First-principles data

methylated amorphous SiO2 (a model of SiOCH), with 2.8 Si-CH3 and 1.4 OH per nm², bis(tert-butylimido)bis(dimethylamido)molybdenum adsorbed, 1.45 nm² cell, gas at 10 Pa by transition-state theory on rev-vdW-DF2//r2SCAN+rVV10 (remark: not checked against measurements; one patch of a glass that a learned potential made; the slab may have a lower form) → log10 of the equilibrium fractional coverage by the intact molecule, ignoring reactions (250 °C) -7.7